Computed values

| crystal | case | functional | remark | result |
|---|---|---|---|---|
| reaction Ru(EtCp)(dmpd)* → Ru(cyclo[C(CHCH3)CHCHCHCH])(dmpd)* + H* on Ru(0001) precovered with 0.6 (EtCp) per nm² | 1.59 nm² cell, dmpd: 2,4-dimethylpentadienyl | r2SCAN+rVV10//rev-vdW-DF2 | the same calculation in rev-vdW-DF2 missed its lab check on clean surfaces' barriers | activation barrier relative to the adsorbed reactant 0.32 eV; transition-state energy relative to that on the clean surface, both referenced to the gas phase 0.35 eV |
| reaction AlF* → Al* + F* on Al-terminated γ-TiAl(110) | - | RPBE//rev-vdW-DF2 | the saddle has no imaginary mode on a rigid slab; may include the slab's own magnetism; the top lies below the separated reactants or products | activation barrier relative to the adsorbed reactant 0.90 eV; transition-state energy relative to the gas-phase reactant -0.99 eV |
| TaF4* → TaF3* + F* on the N-terminated ε-TaN(10-11) surface | - | optB88-vdW//rev-vdW-DF2 | the same calculation in rev-vdW-DF2 missed its lab check | activation barrier relative to the adsorbed reactant 0.46 eV |
| elementary step *IrCl → *Ir + *Cl on Ir(111) | - | rev-vdW-DF2 | this method missed its lab check | activation barrier relative to the adsorbed reactant 1.10 eV |
| the reaction SiF3* → SiF2* + F* on Mo(110) | - | rev-vdW-DF2 | this method missed its lab check | activation barrier relative to the adsorbed reactant 0.57 eV |
| surface reaction NH(ads) → H(ads) + N(ads) on Si-terminated CoSi2(111) | - | RPBE//rev-vdW-DF2 | - | activation barrier relative to the adsorbed reactant 1.69 eV |
| elementary step CH3NCH2CH* → CH3N* + CH2CH* on NiSi(111) with mixed Ni/Si termination | - | r2SCAN+rVV10//rev-vdW-DF2 | the same calculation in rev-vdW-DF2 missed its lab check | activation barrier relative to the adsorbed reactant 1.44 eV |
| I loss from SiCl2I* to give SiCl2* and I* on the Si-terminated (210) facet of TiSi (axis convention b < c < a) | - | r2SCAN+rVV10//rev-vdW-DF2 | the same calculation in rev-vdW-DF2 missed its lab check | activation barrier relative to the adsorbed reactant 0.07 eV |
| CH3CHCHC* → CH3CCHC* + H* on the Al-terminated θ-CuAl2(001) surface | - | rev-vdW-DF2 | this method missed its lab check | activation barrier relative to the adsorbed reactant 1.30 eV |
| decomposition of surface-bound CH3C(O)O to surface-bound CH3CO and oxygen adatom on Cu(111) | - | rev-vdW-DF2 | this method missed its lab check | activation barrier relative to the adsorbed reactant 1.81 eV |
| the reaction CH3C(CH)O* → CH3C(C)O* + H* on Ni(111) | - | rev-vdW-DF2 | this method missed its lab check | activation barrier relative to the adsorbed reactant 0.61 eV |
| reaction cyclo[CH(Si)CHCHCHCH]* → (Cp)* + Si* on Si-terminated NbSi2(10-12) | - | rev-vdW-DF2 | this method missed its lab check; the barrier may be too low, as DFT didn't follow the whole path | activation barrier relative to the adsorbed reactant 1.03 eV |